Task: estimate the optB88-vdW//rev-vdW-DF2 result for the reaction Mo(N(CH3)2)2* + H* → Mo(N(CH3)2)* + HN(CH3)2* on Si-terminated Mo5Si3(110) (remark: this method puts whole depositions too far uphill).
Answer: reaction energy (each species adsorbed separately) 0.29 eV

Q: What does RPBE//rev-vdW-DF2 give for the reaction Mo(N(CH3)2)4* → Mo(N(CH3)2)3* + N(CH3)2* on Mo(321) (remark: this method puts whole depositions too far uphill)?
A: The reaction energy (each species adsorbed separately) is -2.38 eV.

Q: What does optB88-vdW//rev-vdW-DF2 give for the dissociation of adsorbed SiF<sub>2</sub> into adsorbed SiF and F on the Ni/Si-terminated NiSi(111) surface (remark: not checked against measurements)?
A: The reaction energy (each species adsorbed separately) is -0.53 eV.

Q: What does rev-vdW-DF2//r2SCAN+rVV10 give for the reaction O-H* + Hf(NMe2)4 → O-Hf(NMe2)3* + HNMe2 (Hf(NMe2)4 = tetrakis(dimethylamido)hafnium) at a full inhibitor layer of acetylacetone (enol) (bound by Hacac + OH* → C5H7O2* + H2O; 3.0 per nm²) on hydroxylated monoclinic ZrO2(-111), with 4.5 bridging OH per nm² (1.33 nm² cell) (remark: not checked against measurements; the separated products may be too high)?
A: The reaction energy (from the separated reactants to the separated products) is 1.25 eV.

Task: estimate the ωB97M-V//r2SCAN+rVV10 result for the reaction Ru(tmm)(CO)3 → Ru(tmm)(CO)2* + CO (Ru(tmm)(CO)3 = tricarbonyl(trimethylenemethane)ruthenium) at a full inhibitor layer of HCOOH (bound by HCOOH + NH2* → CHO2* + NH3; 4.3 per nm²) on a-Si<sub>3</sub>N<sub>4</sub> slab terminated by NH<sub>2</sub> (4.3 nm⁻²) and NH (4.3 nm⁻²) (supercell area of 1.16 nm²) (remark: not checked against measurements; its edge-sharing tetrahedra may be unusually reactive; one patch of a glass that a learned potential made; the slab has a lower form).
Answer: reaction energy (from the separated reactants to the adsorbed products) 0.25 eV and reaction energy (from the separated reactants to the separated products) 0.57 eV

Task: estimate the r2SCAN+rVV10//rev-vdW-DF2 result for the CCCHCH(O)O* fragmentation step giving CHCC* + HCOO* on an W(110) slab (remark: not checked against measurements).
Answer: reaction energy (each species adsorbed separately) 0.07 eV

Task: estimate the optB88-vdW//rev-vdW-DF2 result for the reaction Ta((CH3)3CN)(NH2)* → Ta((CH3)3CNH)(NH)* on N-terminated ε-TaN(10-11) (remark: this method puts whole depositions too far uphill).
Answer: reaction energy (each species adsorbed separately) 0.17 eV

Q: What does RPBE//rev-vdW-DF2 give for the reaction CH3NCH* → CH3NC* + H* on Rh(111) (remark: not checked against measurements)?
A: The reaction energy (each species adsorbed separately) is -0.21 eV.

Q: What does ωB97M-V//r2SCAN+rVV10 give for the reaction O-H* + Ru(EtCp)(NC4H4) → O-Ru(EtCp)* + pyrrole (Ru(EtCp)(NC4H4) = (ethylcyclopentadienyl)(pyrrolyl)ruthenium) on methylated amorphous SiO2 (a model of SiOCH), with 2.8 Si-CH3 and 1.4 OH per nm² (1.45 nm² cell) (remark: not checked against measurements; one patch of a glass that a learned potential made; the slab may have a lower form)?
A: The reaction energy (from the separated reactants to the adsorbed products) is -0.09 eV, the reaction energy (from the separated reactants to the separated products) is 1.13 eV and the desorption energy of the gaseous product is 1.22 eV.

Task: estimate the rev-vdW-DF2 result for CCHCHCHCHC* → CCHCHCHCC* + H* on Ir(111) precovered with 5.8 O/nm² (A = 1.03 nm²) (remark: not checked against measurements).
Answer: reaction energy (each species adsorbed separately) 0.40 eV

Task: estimate the RPBE//r2SCAN+rVV10 result for the reaction H2(g) + Cl* → H* + HCl(g) (exchange with a surface group; the molecule's H atom bonds to the surface group's Cl atom, and the rest of the molecule stays on the surface) at a surface Al atom on otherwise H-covered AlN(0001) (H on three top atoms in four, a neighbouring Al bears H, 1.00 nm² cell) (remark: not checked against measurements).
Answer: reaction energy (from the separated reactants to the separated products) 1.28 eV

Q: What does rev-vdW-DF2//r2SCAN+rVV10 give for the reaction O-H* + HfCp(NMe2)3 → O-Hf(C5H5)(NMe2)2* + HNMe2 (HfCp(NMe2)3 = (cyclopentadienyl)tris(dimethylamido)hafnium) at a full inhibitor layer of butanethiol (bound by BuSH + OH* → C4H9S* + H2O; 3.3 per nm²), less one molecule per cell, on non-crystalline HfO<sub>2</sub> with 6.7 surface OH groups per square nanometer (supercell area of 1.19 nm²) (remark: not checked against measurements; one patch of a glass that a learned potential made; the separated products may be too high)?
A: The reaction energy (from the separated reactants to the separated products) is -1.23 eV.

Q: What does rev-vdW-DF2 give for the reaction CH3CHCH* → CH3CCH* + H* on Al-terminated Al3Ta(110) (remark: not checked against measurements)?
A: The reaction energy (each species adsorbed separately) is 0.61 eV.

Task: estimate the r2SCAN+rVV10//rev-vdW-DF2 result for the reaction Al(N(CH3)2)(dmap)* → Al(N(CH3)2)* + dmap* on Al-terminated θ-CuAl2(001) (dmap: 1-dimethylamino-2-propoxide) (remark: this method puts whole depositions too far uphill).
Answer: reaction energy (each species adsorbed separately) -0.02 eV

Q: What does rev-vdW-DF2 give for the dissociation of adsorbed RuH into adsorbed Ru and H on Ru(0001) (remark: this method puts whole depositions too far uphill)?
A: The reaction energy (each species adsorbed separately) is -0.24 eV.

Task: estimate the r2SCAN+rVV10//rev-vdW-DF2 result for the reaction SiHBr* → SiBr* + H* on Si-terminated Mo3Si(110) (remark: not checked against measurements).
Answer: reaction energy (each species adsorbed separately) 0.18 eV

Task: estimate the HSE06-D3(BJ)//r2SCAN+rVV10 result for the reaction [C4H9S]* + MoCl5 → Cl* + [C4H9S]MoCl4 at a full inhibitor layer of butanethiol (bound by BuSH + OH* → C4H9S* + H2O; 2.7 per nm²) on non-crystalline TiO<sub>2</sub> with 4.1 surface OH groups per square nanometer (supercell area of 1.46 nm²) (remark: not checked against measurements; one patch of a glass that a learned potential made; the separated products may be too high).
Answer: reaction energy (from the separated reactants to the separated products) -0.46 eV

Task: estimate the RPBE//rev-vdW-DF2 result for the reaction Pt(acac)2* → Pt(acac)* + acac* on Si-terminated PtSi(011) (axes b < a < c) (acac: acetylacetonate) (remark: this method puts whole depositions too far uphill).
Answer: reaction energy (each species adsorbed separately) -2.72 eV

Q: What does RPBE//rev-vdW-DF2 give for the reaction Al(iPr-amd)(C2H5)2* → Al(C2H5)2* + iPr-amd* on Al/Co-terminated CoAl(110) (iPr-amd: N,N'-diisopropylacetamidinate) (remark: this method puts whole depositions too far uphill)?
A: The reaction energy (each species adsorbed separately) is -0.44 eV.

Task: estimate the RPBE//rev-vdW-DF2 result for the dissociation of adsorbed Hf(NH<sub>2</sub>)I<sub>2</sub> into adsorbed Hf(NH<sub>2</sub>)I and I on the Hf/N-terminated HfN(100) surface (remark: this method puts whole depositions too far uphill; the program warned about an electronic state).
Answer: reaction energy (each species adsorbed separately) -0.24 eV

Q: What does RPBE//rev-vdW-DF2 give for the reaction SiF2* → SiF* + F* on Si-terminated hexagonal MoSi2(10-11) (remark: not checked against measurements)?
A: The reaction energy (each species adsorbed separately) is 0.07 eV.

Task: estimate the RPBE//rev-vdW-DF2 result for the reaction Ru(tmm)* → Ru* + tmm* on Ru/Si-terminated CsCl-type RuSi(110) (tmm: trimethylenemethane) (remark: this method puts whole depositions too far uphill).
Answer: reaction energy (each species adsorbed separately) 0.89 eV

Q: What does r2SCAN+rVV10 give for the reaction Si-C + HF → Si-F + H-C of one molecule with one Si-C bond in Si<sub>28</sub>B<sub>24</sub>N<sub>54</sub>C<sub>8</sub>H<sub>10</sub> model of amorphous SiBCN with 8 at.% hydrogen (for one representative 1.96 Å Si–C bond, attacked Si coordinated by 3 N and 1 C, leaving C by 1 B and 3 Si, at 80°, 108° and 134° to the breaking bond) (remark: this method missed its lab check on reaction energies; the glass is a bond-switching model; other bonds change too; this glass's gap and easiest reactions may be those of defects; the molecule splits at another bond first)?
A: The reaction energy (from the free gas and the empty glass, negative if favourable) is -0.63 eV.

Q: What does rev-vdW-DF2//r2SCAN+rVV10 give for the reaction C6H6N* + H2O → aniline + OH* at a full inhibitor layer of aniline (bound by aniline + OH* → C6H6N* + H2O; 2.7 per nm²) on a-MoO<sub>3</sub> surface (4.1 OH nm⁻²) representing the native oxide of molybdenum (supercell area of 1.46 nm²) (remark: r2SCAN+rVV10 missed its lab check on layers' densities and losses; one patch of a glass that a learned potential made)?
A: The reaction energy (from the separated reactants to the separated products) is 0.16 eV.

Task: estimate the r2SCAN+rVV10//rev-vdW-DF2 result for the reaction ScCp3* → Sc(cyclo[CCHCHCHCH])Cp2* + H* on Al/Sc-terminated Al3Sc(111) (remark: this method puts whole depositions too far uphill; the surface itself rearranges).
Answer: reaction energy (each species adsorbed separately) -0.93 eV

Q: What does RPBE//rev-vdW-DF2 give for O–Si bond cleavage in adsorbed SiO, leaving O* and Si*, on IrAl(110) with mixed Al/Ir termination (remark: not checked against measurements; a pose that displaces a surface atom is lower)?
A: The reaction energy (each species adsorbed separately) is 0.57 eV.

Q: What does optB88-vdW//rev-vdW-DF2 give for the dissociation of cyclo[CH(SiCl<sub>2</sub>)CHCHCHCH]* into cyclo[CH(SiCl)CHCHCHCH]* and Cl* on Sc/Si-terminated ScSi(010) (c < a < b setting) (remark: not checked against measurements; the program warned about an electronic state)?
A: The reaction energy (each species adsorbed separately) is 0.22 eV.

Q: What does r2SCAN+rVV10 give for the reaction Si-CH3 + HCl → Si-Cl + CH4 of one molecule with one Si-CH3 bond in OSG network (SiCOH) of composition Si<sub>27</sub>C<sub>18</sub>O<sub>45</sub>H<sub>54</sub> with 1.5 silicon atoms per CH3 group (min. found across such bonds) (remark: this method missed its lab check on reaction energies; the glass is a bond-switching model)?
A: The reaction energy (from the free gas and the empty glass, with the by-product removed to the gas, negative if favourable) is -1.14 eV.

Q: What does rev-vdW-DF2 give for the reaction BHCl2* → BCl2* + H* on Cu(111) (remark: not checked against measurements)?
A: The reaction energy (each species adsorbed separately) is 0.28 eV.

Task: estimate the optB88-vdW//rev-vdW-DF2 result for CH<sub>3</sub>CH<sub>2</sub>CH<sub>2</sub>CH<sub>2</sub>* → CH<sub>3</sub>CH<sub>2</sub>CH<sub>2</sub>CH* + H* on the Si-terminated CoSi<sub>2</sub>(111) surface (remark: not checked against measurements).
Answer: reaction energy (each species adsorbed separately) 0.30 eV

Task: estimate the r2SCAN+rVV10//rev-vdW-DF2 result for SiI<sub>2</sub>* → SiI* + I* on the Si-terminated NbSi<sub>2</sub>(10-12) surface (remark: not checked against measurements; the surface itself rearranges; a pose with a barely broken bond is lower).
Answer: reaction energy (each species adsorbed separately) -0.89 eV

Task: estimate the r2SCAN+rVV10 result for the reaction O-H* + CoCp2 → O-Co(C5H5)* + CpH (CoCp2 = bis(cyclopentadienyl)cobalt) on TiN(111), with a full layer of O in the places of the next N, and H on one O in three (0.93 nm² cell) (remark: not checked against measurements).
Answer: reaction energy (from the separated reactants to the separated products) 0.16 eV and reaction energy (from the separated reactants to the separated products, with the surface annealed) 0.02 eV